Computed values

Within ωB97M-V/SMD//B3LYP-D4 with no outer waters, the aqueous conversion of [MoCl(OH)5]²⁻ (octahedral, triplet) to [MoOCl(OH)3]²⁻ (trigonal bipyramidal, singlet) (balanced with H2O(l)) (remark: not checked against measurements) is found to have a Gibbs energy change under standard-state conditions at 25 °C of 7.8 kJ mol⁻¹.
A Ga atom (bonded to 5 O; 3.11 Å from the defect) at interstitial H (charge -1; as H on metal; nearest metals Zn at 1.7 Å, In at 2.0 Å, Ga at 2.4 Å, Zn at 3.0 Å and Ga at 3.1 Å) in amorphous InGaZnO4 (cooled at 3 K/ps) was studied in DFT (r2SCAN) (remark: not checked against measurements; a learned potential made the glass; usually not the lowest form at this charge; without the cell's charged background, about 0.2 eV higher per unit of positive charge; with the core hole its sign may differ), where its initial-state Ga 1s binding energy relative to the average for gallium in the defect-free film equals -0.17 eV and its initial-state Ga 1s core-level shift (CLS) from the same atom's binding energy in the pristine structure equals -0.15 eV.
the polar dissociation of an isolated MgHCl molecule to MgCl⁺ and H⁻ by electron impact was studied in B2GP-PLYP-D3(BJ)//ωB97X-D3(BJ) (remark: not checked against measurements), where its thermochemical onset at 0 K equals 10.07 eV.
Within r2SCAN on HSE06 geometries, antisite nitrogen on the silicon sublattice in β-Si<sub>3</sub>N<sub>4</sub> (charge +2, spin 1/2, about Cs symmetry, nucleus: Si with 4 N at 1.73 to 1.76 Å, 3.34 Å from the atom with the most spin, mean of 2 alike) is found to have a local spin population from Voronoi analysis of 0.000 electrons.
An In atom (bonded to 5 O at 2.06 to 2.22 Å) in amorphous In-Ga-O with In:Ga = 3:1 (pristine structure from quench run 3) was studied in HSE06 on r2SCAN geometries (remark: such values missed their lab check, which had only other elements; a learned potential made the glass), where its indium-115 quadrupolar coupling C_Q equals 196 MHz.
Within CCSD(T)//PBE0-D3(BJ), the gas-phase reaction HfCl(NMe2)3 → HfCl(NMe2)2 + NMe2 (remark: not checked against measurements) is found to have a bond dissociation enthalpy (BDE) at 298 K of 408.5 kJ mol⁻¹.
Within PBE0-D3(BJ)/SMD//B3LYP-D4 with no outer waters, the substitution equilibrium [Hf(OH)<sub>6</sub>]²⁻ + C<sub>6</sub>H<sub>6</sub>O<sub>2</sub> ⇄ [Hf(C<sub>6</sub>H<sub>4</sub>O<sub>2</sub>)(OH)<sub>4</sub>]²⁻ + 2 H<sub>2</sub>O in aqueous medium (ligand, in any protonation state: catecholate) (remark: not checked against measurements, and ωB97M-V/SMD's mean absolute error on binding constants is 8.1 log units) is found to have a log_10 K (25 °C) of 12.5.
Within optB88-vdW//rev-vdW-DF2, decomposition of adsorbed Al(CH<sub>2</sub>CHCH<sub>2</sub>)I to adsorbed AlI and adsorbed CH<sub>2</sub>CHCH<sub>2</sub> on Al/Rh-terminated RhAl(110) (remark: the same calculation in rev-vdW-DF2 missed its lab check) is found to have an E<sub>a</sub> from the adsorbed reactant of 0.32 eV.
Within DFT (r2SCAN), an O atom (bonded to 2 Ga; to 2 Ga and 1 Zn without the defect; 1.47 Å from the defect) at interstitial H (charge -1; as a hydroxyl; nearest metals Zn at 2.2 Å, Ga at 2.5 Å, Ga at 2.7 Å, In at 2.8 Å and Ga at 3.0 Å) in a-InGaZnO (In:Ga:Zn = 1:3:2) (remark: such values missed their lab check; a learned potential made the glass; it may ionize in a larger cell; metals trap two of the electrons, and in HSE06 such forms are almost never as stable as charge +1; includes a lasting rearrangement of the glass; the sign means little, as η is near 1) is found to have a ¹⁷O C_Q of -4.77 MHz and an EFG asymmetry parameter η of 0.97.
Within rev-vdW-DF2//r2SCAN+rVV10, Cu(acac)2 on the hydroxylated α-Al<sub>2</sub>O<sub>3</sub>(0001) surface with 15.3 bridging OH per square nanometre (not dissociated, surface concentration 0.73E14 cm-2) (remark: not checked against measurements) is found to have an adsorption energy (negative if bound) of -1.70 eV.
Within HSE06 on r2SCAN geometries, a Zn atom (neighbours O at 1.91, 2.00, 2.10 and 2.11 Å; H at 1.80 Å; nearest metal In at 3.05 Å; 1.8 Å from the defect) at interstitial H (charge 0; as H on metal; nearest metals Zn at 1.7 Å, Zn at 1.8 Å, Zn at 2.5 Å, Zn at 3.1 Å and In at 3.3 Å) in amorphous In-Zn-O with In:Zn = 1:2 (remark: a learned potential made the glass; the structure isn't a minimum in HSE06; this form is never the stable one in HSE06) is found to have a N<sub>s</sub>↑ − N<sub>s</sub>↓ in the atom's PAW sphere of -0.014 electrons, a p-orbital spin population in the atom's PAW sphere of -0.010 electrons and a d spin density integrated over the atom's PAW sphere of 0.070 electrons.
Within ωB97X-D3(BJ), the reactant complex of the gas-phase oxidative addition Ru(tmm)(CO)2 + CH3OH → RuH(CH3O)(tmm)(CO)2 (singlet; tmm: trimethylenemethane) is found to have a length of the O–H bond that is cleaved in the reaction of 0.96 Å, a bond order (Mayer) of the O–H bond broken on going from reactants to products of 0.95, a r(Ru–O) for the bond made in the reaction of 2.25 Å, a Mayer bond order (MBO) of the Ru–O bond created during the reaction of 0.23, a r(Ru–H) for the bond made in the reaction of 2.66 Å and a Mayer bond order (MBO) of the Ru–H bond created during the reaction of 0.02.
Within PBEsol on r2SCAN geometries, Ti substituting for Pt at the unstable stacking fault for 1/6[11-2] slip on (111) in Pt (Fm-3m, No. 225) (remark: not checked against measurements; the reference site may not be converged) is found to have a segregation energy at the site closest to the fault plane (negative = bound) of -0.004 eV and a segregation energy at the lowest-energy site near the fault (negative = bound) of -0.068 eV.
Within DFT (r2SCAN), grain-boundary In in fcc Cu, S11 (113)[1-10] symmetric tilt boundary (optimal segregation site, A = 0.85 nm² per solute atom) is found to have a minimum In-Cu distance from the solute of 2.61 Å, a QTAIM charge of the In solute of 0.42 e and an atomic volume of the In solute (Voronoi) of 13.4 Å³.
Within r2SCAN + Boltzmann transport with a constant relaxation time, FeB-type HfSi (relaxed using the r2SCAN functional, b the shortest axis and a the longest) (remark: this method missed its lab check on Hall coefficients for a constant mean free path) is found to have an ordinary R<sub>H</sub> at 295 K (H ∥ a, low-field limit, negative if electron-like) of -14.1 ×10⁻¹⁰ m³/C, a 295 K ordinary Hall coeff. (low field, B along b, − for electrons, + for holes) of -26.0 ×10⁻¹⁰ m³/C, an ordinary Hall coefficient R<sub>0</sub> in the low-field limit (T = 295 K, H ∥ c, negative for electrons) of -10.0 ×10⁻¹⁰ m³/C and a direction-averaged ordinary low-field Hall coefficient R<sub>H</sub> at 295 K (negative for electrons) of -16.7 ×10⁻¹⁰ m³/C.
An O atom (neighbours Zn at 1.95 Å (which has 4 O), Zn at 2.00 Å (4 O), In at 2.14 Å (3 O), In at 2.25 Å (6 O); 3.32 Å from the defect) at an O vacancy (charge +1; the missing O was bonded to 1 In, 1 Ga and 2 Zn; nearest metals In at 1.8 Å, Zn at 2.2 Å, Zn at 2.6 Å, Ga at 3.0 Å and Ga at 3.6 Å) in amorphous In-Ga-Zn oxide (In:Ga:Zn = 3:1:2) was studied in DFT (r2SCAN) (remark: a learned potential made the glass; this form is never the stable one in HSE06), where its N<sub>s</sub>↑ − N<sub>s</sub>↓ in the atom's PAW sphere equals 0.005 electrons and its p-orbital spin population in the atom's PAW sphere equals 0.052 electrons.